Calculated properties

solid Fe(C11H16N)2 (C11H16N has SMILES c1cc[c-](CN2CCCCC2)c1) (molecular solid crystallizing in P21/c, primitive cell containing 2 formula units) was studied in rev-vdW-DF2, where its mean Fe-C bond length equals 2.042 Å, its shortest intermolecular N-H contact equals 2.40 Å, its shortest intermolecular C-H contact equals 2.66 Å and its shortest intermolecular H-H contact equals 2.12 Å. S-decorated O vacancy near the interface of amorphous SiO2 on amorphous InGaZnO4 (z = 1.6 Å into amorphous SiO2, with z = 0 at interface 1) was studied in HISS (remark: one site in one model; a metastable level in HSE06; the same calculation in HSE06 missed its lab check), where its transition level above valence band of amorphous InGaZnO4 (+2/+1) equals 1.80 eV and its transition level above valence band of amorphous InGaZnO4 (+1/0) equals 1.16 eV. Within ωB97X-D3(BJ), gaseous SbCl3(OMe2)⁺ (doublet, cation of: trichloro(dimethyl ether)antimony) is found to have a shortest Sb-Cl distance (center to ligand) of 2.264 Å, a longest Sb-Cl distance (center to ligand) of 2.311 Å, a Sb-O distance of 2.275 Å, a smallest Cl-Sb-Cl angle of 103 degrees, a largest Cl-Sb-Cl angle of 104 degrees and a smallest Cl-Sb-O angle of 92 degrees. Within r²SCAN+rVV10, the ligand transfer F* + B(CH3)3 → CH3* + BF(CH3)2, which hands CH3 to a top Al atom (originally bonded to 5 F) on α-phase AlF3(11-20) (cell area 1.39 nm²) is found to have a zero-point correction to the activation barrier (from the adsorbed state) of -0.07 eV, a zero-point correction to the transition-state energy (relative to the separated reactants) of 0.04 eV, a zero-point correction to the adsorption energy before reaction of 0.11 eV and a zero-point correction to the reaction energy (from the separated reactants to the separated products) of 0.00 eV. The band of the antisymmetric C-H stretch of CH3 bonded to C (mixed with the C-H stretch of CH2 bonded to C and N; 13 modes per cell) at the reacting site after the step O-H* + Hf(NEt2)4 → O-Hf(NEt2)3* + HNEt2 on α-cristobalite SiO2(101) slab bearing 4.9 single silanols (≡Si-OH) per square nanometer of surface (simulation cell of 1.6 nm²) was studied in rev-vdW-DF2 (remark: not checked against measurements; the product may have lower forms), where its infrared intensity (per cell, field normal to the surface) equals 72 km/mol. Within rev-vdW-DF2 + harmonic transition-state theory, inward diffusion of H at the Si/Ti-terminated TiSi(210) surface (axes b < c < a, 1.0 H atoms/nm², from its most stable site up to 2.15 Å deep to that 2.15 to 4.3 Å deep, no tunneling) (remark: not checked against measurements) is found to have a log10 of the rate constant in s⁻¹ (200 °C) of 3.4, a log10 of the rate constant in s⁻¹ (300 °C) of 5.1 and a log10 of the rate constant in s⁻¹ (400 °C) of 6.3. Within LAK on r²SCAN geometries, a Ga atom (bonded to 4 O; 3.26 Å from the defect) at an O vacancy holding one H (charge -1; as H on metal; the missing O was bonded to 1 In and 2 Ga; nearest metals In at 1.8 Å, Ga at 2.0 Å, Ga at 2.2 Å, Ga at 3.3 Å and Ga at 3.5 Å) in amorphous oxide of In and Ga in the atomic ratio 1:5 (remark: such values missed their lab check; a learned potential made the glass; metals trap two of the electrons, and in HSE06 such forms are almost never as stable as charge +1) is found to have a quadrupole coupling C_Q of ⁷¹Ga of -19.7 MHz. Within harmonic transition-state theory on rev-vdW-DF2, the reaction Ru(tmm)(CO)3* → Ru(tmm)(CO)2* + CO* on Ru(10-15) precovered with 8.9 CO per nm² (1.69 nm² cell, tmm: trimethylenemethane) (remark: this method missed its lab check on clean surfaces' barriers; an adsorbed state may be short-lived; may be too fast, as any rise to the separated fragments isn't counted) is found to have a log10 of the forward rate constant in s⁻¹ (200 °C) of 11.6, a log10 of the forward rate constant in s⁻¹ (300 °C) of 11.8 and a log10 of the forward rate constant in s⁻¹ (400 °C) of 11.9. A Si atom (in SiH2; bonded to 2 H, and to 2 O of the surface) of reacted SiH2I2 (split into SiH2 (on O) and 2 × I (on Ga)) on bare β-Ga2O3(010) (coverage 0.73 per nm²) was studied in r²SCAN on r²SCAN+rVV10 geometries (remark: the surface is metastable, as it has a lower form; other products may be lower), where its Bader charge of Si (ground state) equals 2.92 e, its Bader charge of Si (with the core hole, counting its charge) equals 2.50 e and its adsorbate's gain of Bader electrons with the core hole (which overstates the charge transfer) equals 0.47. One impact of a neutral 25 eV Ne atom on p(2×2)-reconstructed Si(100) (initially bare, buckled dimers) after an uptake of 13.5 F atoms nm⁻² (θi = 0°, b = 0.72 Å from F at +1.0 Å and 1.81 Å from Si at −0.2 Å relative to the top, T_slab = 0 K) was studied in r²SCAN molecular dynamics (remark: not checked against measurements; one trajectory, not a mean), where its kinetic energy of the reflected Ne equals 2.54 eV, its share of its energy that the reflected Ne keeps equals 10.1 %, its exit angle of the reflected Ne (from the normal) equals 28 degrees and its scattering angle of the reflected Ne (from its incident direction) equals 152 degrees. gaseous BMeEt (name: ethyl(methyl)boron) was studied in binary-encounter-Bethe (BEB) theory on G0W0 levels//ωB97X-D3(BJ) (remark: not checked against measurements), where its electron-impact ionization rate coefficient (Maxwellian electrons, kT = 2 eV) equals 5e-16 m³/s, its electron-impact ionization rate coefficient (Maxwellian electrons, kT = 3 eV) equals 3e-15 m³/s, its electron-impact ionization rate coefficient (Maxwellian electrons, kT = 5 eV) equals 1.7e-14 m³/s and its electron-impact ionization rate coefficient (Maxwellian electrons, kT = 10 eV) equals 8.4e-14 m³/s. Within HSEsol, a Li-for-Ga substitution next to Li at an interstitial site (Li_Ga–Li_i) in GaN (gallium mononitride) (lowest-energy structure taken separately for each charge) (remark: not checked against measurements) is found to have a lowest principal value of the elastic dipole (positive if it expands the crystal) (charge +1, Fermi level at the valence band top) of 5.2 eV, a middle principal value of the elastic dipole (positive if it expands the crystal) (charge +1, Fermi level at the valence band top) of 10.5 eV and a highest principal value of the elastic dipole (positive if it expands the crystal) (charge +1, Fermi level at the valence band top) of 11.3 eV. the gas-phase dissociative ionization e⁻ + SnCl(NMe2)2 → SnCl(NMe2) + NMe2⁺ (rearranged) + 2 e⁻ was studied in B2GP-PLYP-D3(BJ)//ωB97X-D3(BJ) (remark: not checked against measurements), where its thermochemical threshold energy at 0 K equals 6.39 eV. a (110) superlattice composed of the perovskites SrTiO3 and SrZrO3 (2/2 superlattice, fully relaxed, space group Pc, pseudocubic axes with a ≤ b) was studied in PBEsol (remark: not checked against measurements; the cell is polar, so this may be a frozen ferroelectric's response; omits the quantum motion that keeps real SrTiO3 non-polar), where its ionic polarization from formal charges equals 13.2 μC/cm². Within harmonic transition-state theory on optB88-vdW//rev-vdW-DF2, the decomposition of surface-bound MoO2I to surface-bound MoOI and oxygen adatom on Mo(111) (remark: the same calculation in rev-vdW-DF2 missed its lab check on barriers) is found to have a log10 of the backward rate constant in s⁻¹ (300 °C, per site at unit coverages) of 8.1. Within HSE06, a Pd-for-Zn substitution (Pd_Zn) in ordered Mg0.5Zn0.5O (Pmc21, no. 26) (alloy with ordered site occupancies) is found to have a distance from the Pd atom to its nearest neighbour, O (charge -1) of 2.12 Å and a displacement of the Pd atom from the lattice site (charge -1) of 0.50 Å. Within LAK on r²SCAN geometries, Re-doped InGaZnO4 (R3m, 11.1% of In sites substituted, 1.4×10²¹ cm⁻³) (crystal with separate Ga and Zn layers, neutral dopants in a periodic supercell, undoped r2SCAN lattice parameters, without SOC) (remark: the same calculation in HSE06 missed its lab check) is found to have a theoretical change in the band gap on doping (between the host-like band edges) of 0.028 eV. An ordered monolayer of the thiol C12H26S (R-SH → RS* + H*, R = dodecyl, H* on a surface anion) on bare tetragonal SrTiO3(001), TiO2-ended (3.3 molecules/nm², 1 per cell) was studied in rev-vdW-DF2 (remark: not checked against measurements), where its reaction energy per molecule (from the uncoated surface and the gas, negative if favourable) equals -1.89 eV and its reaction energy per area (from the uncoated surface and the gas, negative if favourable) equals -6.3 eV/nm². A C atom (in CH3; bonded to 3 H, and to Ga of the surface) of reacted GaMe3 (split into C2H6Ga (on As) and CH3 (on Ga)) on bare In0.5Ga0.5As(110) (coverage 0.69 per nm²) was studied in PBEsol ΔSCF on r²SCAN+rVV10 geometries (remark: its lab check passed, but had no case like this; the alloy is an ordered stand-in; other products may be lower), where its core-level C 1s binding energy (from the vacuum level of the adsorbate-free surface, calibrated to one measured line) equals 288.01 eV. Ta on Ga's site in zinc-blende GaP (F-43m) (net spin 2 μB at charge 0 and 1 μB at charge -1) was studied in DD-r²SCAN + one-dimensional multiphonon theory with HSE06 coupling (remark: the spin is unsure; from an extrapolated curve; such values missed their lab check badly, and real capture can be far faster), where its direct multiphonon capture cross-section at 300 K (electron capture at charge 0) equals 3.7e-15 cm². (Sr, Hf) co-substituted perovskite CaTiO3 (1 Sr on Ca sites and 1 Hf on Ti sites per 8 formula units) (single quasi-random supercell, zero stress) was studied in r²SCAN+rVV10 (remark: not checked against measurements; the perovskite cell's tilts and polarity may come from its cation order), where its energy relative to 0.875 perovskite CaTiO3 + 0.125 perovskite SrHfO3 equals 58.6 meV per formula unit. Within r²SCAN+rVV10, a ferroelectric o-phase (Pca21) HfO2 (001) layer between two grounded W (110) contacts (8 cation planes thick, bcc W strained to fit the film, abrupt single-domain model, polarization counted from cubic fluorite, with 1/2 O added and 1/2 H added for each outermost cation at its top interface, polarized away from the top interface) (remark: not checked against measurements) is found to have an out-of-plane electric field in the film (negative if it opposes the polarization) of 1.8 MV/cm. Sc on Hf's site next to a vacancy of O in monoclinic HfO2 (P21/c) (on the O site with 4 Hf neighbours at a mean 2.20 Å, net spin 1 μB at charge 0 and 0 μB at charge -1, in a metastable form at charge 0) was studied in HISS + one-dimensional multiphonon theory with HSE06 coupling (remark: such values missed their lab check badly, and real capture can be far faster), where its direct multiphonon capture cross-section at 300 K (electron capture at charge 0) equals 5.4e-17 cm². Randomly placed V atoms on W sites in W (Im-3m) (25.0 per 100 lattice sites, atoms at rest, averaged over directions) was studied in PBEsol + Kubo-Greenwood (remark: the extrapolation to zero broadening is over 20% unsure; spin-orbit coupling, which is left out, would probably raise it), where its residual resistivity equals 3.7 μΩ cm and its residual resistivity per defect concentration equals 0.15 μΩ cm per % of sites. N at an interstitial site (N_i) in 3C-carborundum (F-43m, no. 216) (q = +1, 2S = 2, no scattering by free electrons or holes) was studied in PBEsol (partly with r²SCAN force constants) + T-matrix and Boltzmann transport (remark: the same calculation in r2SCAN missed its lab check on dopants that give free carriers; the defect's scattering is probably a little low; leaves out scattering by the defect's spin or reorientation; may not be converged in the phonon mesh; from a small supercell, whose images affect the defect strongly), where its lattice thermal conductivity at 300 K (1e17 defects/cm³) equals 481 W/(m K), its lattice thermal conductivity at 300 K (1e18 defects/cm³) equals 467 W/(m K), its lattice thermal conductivity at 300 K (1e19 defects/cm³) equals 386 W/(m K), its lattice thermal conductivity at 300 K (1e20 defects/cm³) equals 217 W/(m K) and its lattice thermal conductivity at 300 K (1e21 defects/cm³) equals 89.2 W/(m K). The N primary knock-on atom (PKA) in BN (boron nitride) (F-43m, no. 216) (PKA bonded to 4 B, 184-atom supercell, 0 K, recoil along [0.17 -1 0.01], 48° from the direction to a bonded neighbor, impact parameter 0.6 Å relative to the N atom 3.6 Å ahead) was studied in r²SCAN molecular dynamics (remark: not checked against measurements), where its threshold displacement energy (for any lasting damage) equals 28.4 eV and its threshold displacement energy (for a Frenkel pair, not necessarily of the struck atom) equals 28.4 eV. Within DD-PBE0 on HSE06 geometries, Bi on La's site in hexagonal La2O3 (P-3m1) (charge +1, spin 1/2, about C3v symmetry, nucleus: La with 7 O at 2.37 to 2.77 Å, 4.67 Å from the atom with the most spin, mean of 3 alike) (remark: this charge is never the stable one; the isotropic part lacks core polarization) is found to have an isotropic ¹³⁹La hyperfine coupling a of 11.3 MHz and an axial ¹³⁹La hyperfine coupling b (A∥ = a + 2b) of 0.47 MHz. Within LAK on r²SCAN geometries, an O atom (bonded to 4 In; 3.12 Å from the defect) at interstitial H (charge +1; as a hydroxyl; nearest metals In at 2.6 Å, In at 2.6 Å, In at 2.8 Å, Ga at 2.8 Å and Ga at 3.0 Å) in amorphous oxide of In and Ga in the atomic ratio 2:1 (remark: such values missed their lab check; a learned potential made the glass) is found to have a quadrupole coupling C_Q of ¹⁷O of -1.97 MHz. Within LAK on r²SCAN geometries, an O atom (bonded to 1 In and 3 Zn at 2.01 to 2.13 Å) in amorphous oxide of In and Zn in the atomic ratio 1:3 (quenched sample no. 5, free of defects) (remark: such values missed their lab check; a learned potential made the glass; the sign means little, as η is near 1) is found to have a quadrupole coupling C_Q of ¹⁷O of 1.25 MHz. a single Pd adatom at a B step (with a triangular microfacet) of Ag(111) was studied in transition-state theory on r²SCAN+rVV10 (remark: this method missed its lab check on barriers), where its rate per path of descending the step by a hop (25 °C) equals 1.2 s⁻¹, its rate per path of descending the step by a hop (100 °C) equals 320 s⁻¹, its rate per path of descending the step by a hop (250 °C) equals 180000 s⁻¹ and its rate per path of descending the step by a hop (400 °C) equals 6.2e+06 s⁻¹. the transition state of the gas-phase ligand exchange Mo(N(CH3)2)4 + SiH2I2 → Mo(N(CH3)2)3I + SiH2IN(CH3)2 (step 2 of 2 on the singlet surface) was studied in ωB97X-D3(BJ), where its Si-N distance (bond that the reaction forms) equals 1.89 Å and its Si-N Mayer bond order (bond that the reaction forms) equals 0.74. Within r²SCAN+rVV10//rev-vdW-DF2, the reaction CH2C(O)CHCC* → CH2CCHCC* + O* on Al-terminated NiAl(100) (remark: the same calculation in rev-vdW-DF2 missed its lab check; no saddle was found on the path) is found to have an energy of the proposed path's top above the adsorbed reactant of 0.97 eV.